First-principles data

InMo4Se8 in F-43m / r²SCAN / nearest neighbours (Mo–Se) 2.47 Å / nearest neighbours (In–Se) 2.54 Å
UBi in Pm-3m / r2SCAN+rVV10 / nearest neighbours (U–Bi) 3.31 Å
monoclinic RbBa2VF8 in P2/m, no. 10 / r2SCAN+U / nearest neighbours (V–F) 1.93 Å / nearest neighbours (Ba–F) 2.55 Å / nearest neighbours (Rb–F) 2.71 Å
rhombohedral Li3Y3VS8 in R-3m, no. 166 / r²SCAN / nearest neighbours (V–S) 2.45 Å / nearest neighbours (Li–S) 2.67 Å / nearest neighbours (Y–S) 2.70 Å
NaTlBeF4 in P21/m / r2SCAN+rVV10 / nearest neighbours (Be–F) 1.53 Å / nearest neighbours (Na–F) 2.25 Å / nearest neighbours (Tl–F) 2.58 Å
orthorhombic RbNa2LiF4 in Cmcm, no. 63 / r²SCAN / nearest neighbours (Li–F) 1.81 Å / nearest neighbours (Na–F) 2.25 Å / nearest neighbours (Rb–F) 2.81 Å
cubic Mn2Fe21B6 in Fm-3m, no. 225 / r²SCAN / nearest neighbours (Fe–B) 2.10 Å / nearest neighbours (Fe–Fe) 2.37 Å / nearest neighbours (Mn–Fe) 2.48 Å
tetragonal Ba2Pd4BiSb3 in P-4m2, no. 115 / r2SCAN+rVV10 / nearest neighbours (Pd–Sb) 2.69 Å / nearest neighbours (Pd–Bi) 2.77 Å / nearest neighbours (Ba–Pd) 3.54 Å
CsAu2UI8 in C2/m / r2SCAN+rVV10 / nearest neighbours (Au–I) 2.57 Å / nearest neighbours (U–I) 2.92 Å / nearest neighbours (Cs–I) 3.85 Å
tetragonal Ra4PbSe5 in I4, no. 79 / r2SCAN+rVV10 / nearest neighbours (Pb–Se) 2.84 Å / nearest neighbours (Ra–Se) 3.34 Å
orthorhombic Ba2HOBr in Cmme, no. 67 / r2SCAN+rVV10 / nearest neighbours (Ba–O) 2.46 Å / nearest neighbours (Ba–H) 2.64 Å / nearest neighbours (Ba–Br) 3.57 Å
HfVMn2 in Fm-3m / r²SCAN / nearest neighbours (Hf–Mn) 2.73 Å / nearest neighbours (V–Mn) 2.73 Å
Fr3PaS4 in Cmmm / r2SCAN+rVV10 / nearest neighbours (Pa–S) 2.52 Å / nearest neighbours (Fr–S) 3.39 Å
Ni5AlSi2 in Pbam / r²SCAN / nearest neighbours (Ni–Si) 2.36 Å / nearest neighbours (Ni–Al) 2.38 Å
tetragonal Ag3NpF8 in I4/mmm, no. 139 / r2SCAN+U / nearest neighbours (Np–F) 2.26 Å / nearest neighbours (Ag–F) 2.46 Å
cubic Zr7Te in Fm-3m, no. 225 / r²SCAN / nearest neighbours (Zr–Te) 3.17 Å / nearest neighbours (Zr–Zr) 3.17 Å